DFT results

Calculations on the ligand transfer O* + COF2 → O-COF* + F*, which hands F to a top Zn atom (originally bonded to 3 O) on bare wurtzite ZnO(10-10) (1.34 nm² cell) with r2SCAN+rVV10 yield a r(F-Zn) at the TS, bond formed of 2.10 Å, a r(C-O) at the TS, bond formed of 1.37 Å, a C-F separation at the saddle point (bond broken in the reaction) of 1.64 Å and a lower bound on the magnitude of the transition-state imaginary frequency of 151 cm-1.